First-principles data

beta-Si3N4 [P63/m], Re on Si's site, net spin 0 μB at charge -3 and 1 μB at charge -4 by DFT-r2SCAN (remark: one charge is never the lowest (negative U); an unsure charge correction; such values missed their lab check) -> emission linewidth at 0 K for hole capture by the -4 charge state 0.47 eV
amorphous InGaO_x (In/Ga = 1/2), Ga atom (bonded to 4 O at 1.81 to 1.88 Å) (the higher in coupling of 2 such), no defects, quench #1 by DFT-r2SCAN (remark: such values missed their lab check; a learned potential made the glass) -> NQCC C_Q for Ga-71 -11.4 MHz, η_Q 0.78
monoclinic hafnium oxide [P2₁/c], substitutional Re impurity at the Hf site, total magnetization (μB): 2 for q = +1, 3 for q = 0 by HISS (remark: a lower electronic state was found; such values missed their lab check) -> emission FWHM at 0 K for electron capture in charge state +1 0.60 eV
adsorbate-free Ru(0001), F atom (bonded to C; one of 3 alike) of intact adsorbed CF3COOH, coverage = 0.99/nm2 by RPBE ΔSCF on r²SCAN+rVV10 geometries (remark: its lab check passed, but had no case like this) -> fluorine 1s electron binding energy below the Fermi level after calibration against a single experimental peak 687.03 eV
zinc oxide (ZnO), substitutional Cr impurity at the Zn site, defect charge +2, total spin 1, approximate point group C3v by DFT-HSE06 -> net spin magnetization summed over all Cr sites 1.89 electrons, net spin magnetization summed over all O sites 0.08 electrons, net spin magnetization summed over all Zn sites 0.03 electrons
supported Pt_6 cluster on bare c-TaN(100) with a distorted substrate, most stable structure located, not reacted with the substrate by DFT-PBEsol (remark: the same calculation in r2SCAN+rVV10 missed its lab check; the program warned about an electronic state; a soft, vacancy-free slab, unlike the real crystal) -> average binding energy per atom of the supported cluster, free-atom reference (positive = bound) 5.98 eV
the reaction Ti(NH3)CpCl3* → Ti(NH2)CpCl3* + H* on N/Ti-terminated TiN(100) by rev-vdW-DF2 (remark: this method missed its lab check) -> forward activation barrier from the adsorbed reactant 0.52 eV
Ir(111), with a quarter layer of O in fcc hollows (2×2), Al atom (in CH3Al; bonded to C, and to O and 2 Ir of the surface) of reacted AlHMe2 (split into CH3Al (on Ir and O), H (on Ir) and CH3 (on O)), coverage 0.98 per nm² by PBEsol ΔSCF on r²SCAN+rVV10 geometries (remark: not checked against measurements; other products may be lower) -> core-level Al 2p3/2 binding-energy shift (relative to Al bonded to H and 2 C in gaseous AlHMe2, after adding the adsorbate-free surface's work function) -1.45 eV
gas-phase dissociation InMe2(iBu)⁻ → InMe2⁻ + iBu by ωB97M-V//ωB97X-D3(BJ) (remark: not checked against measurements) -> E_diss at 0 K 1.65 eV
amorphous Si₄₆N₃₂C₂₆H₂₈ (SiCN:H, [H] = 21 at.%), one CH4 molecule, at one cell's bottleneck, in a ring of 7 Si, 2 C and 5 N atoms, centred 0.42 Å from the nearest atom of the undisturbed glass, closest contact H to Si 1.86 Å, at the transition state by r²SCAN+rVV10 (remark: the glass is a bond-switching model; bonds of the glass change; for the intact gas, which may also react with the glass) -> overall charge on the molecule by Bader partitioning -0.07 e, largest bond distance within the molecule 1.085 angstrom, Δr_max of the host atoms 2.03 angstrom, deformation energy of the glass 3.65 eV, strain energy remaining after removal of the gas 1.90 eV
gas-phase dissociative ionization e⁻ + SnMe(vinyl) → Sn(vinyl)⁺ + CH3 + 2 e⁻ by CCSD(T)//ωB97X-D3(BJ) (remark: not checked against measurements) -> thermodynamic threshold energy at 0 K 9.12 eV
4H-silicon carbide, substitutional S impurity at the Si site, 4H polytype, charge 0, on the Si site with 4 C at 1.88 to 1.89 Å, atom: C with 1 S at 1.80 Å and 3 Si at 1.87 to 1.95 Å, 1.8 Å from the defect by DFT-r2SCAN -> ground-state Bader charge of C -1.95 e, Bader charge difference Δq of C (defective minus pristine crystal) 0.78 e
hydrogen-terminated Si(110) surface, reaction SnCl2(g) + H* → SnHCl2* (insertion in a surface bond) at a surface Si atom, periodic cell with a 1.25 nm² cross section by HSE06-D3(BJ)//r²SCAN+rVV10 with a CCSD(T) cluster correction (remark: not checked against measurements) -> reaction barrier with respect to the adsorbed initial state 1.76 eV, energy of the activated complex with the isolated reactants taken as zero 1.13 eV, reverse activation energy 1.62 eV, overall reaction barrier, taken as the largest uphill energy difference from any earlier to any later state 1.76 eV
gas-phase reaction Fe(hfac)3 + H2O → Fe(OH)(hfac)2 + Hhfac, hfac: hexafluoroacetylacetonato by PBE0-D3(BJ) (remark: not checked against measurements; a ground state's spin is unsure) -> ΔH_rxn at 298 K 69.4 kJ mol⁻¹, ΔS_rxn at 298 K and 1 bar 69 J/(mol K)
gas-phase reaction SbH2(NHtBu) → SbH + tBuNH2 by transition-state theory on ωB97M(2)//PBE0-D3(BJ) (remark: not checked against measurements; the products need a change of spin) -> decadic logarithm of k∞ in s⁻¹ at a temperature of 200 °C -6.4, decadic logarithm of k∞ in s⁻¹ at a temperature of 300 °C -3.0, decadic logarithm of k∞ in s⁻¹ at a temperature of 400 °C -0.6
hydroxylated α-Al₂O₃(0001) slab bearing 15.3 bridging OH per square nanometer of surface, band of the Hf-O stretch of O bonded to two Al and Hf (mixed with the skeletal bend at Al bonded to six O; Al-O stretch of O bonded to two Al and Hf; one mode per cell) at the reacting site before the step O-HfCl3* + H2O → O-HfCl2(OH)* + HCl (earlier: HfCl4 binds at O-H and loses Cl as HCl), lateral cell size 1.4 nm² by DFT-PBEsol (remark: such values missed their lab check in r2SCAN+rVV10) -> harmonic frequency ω 738 cm-1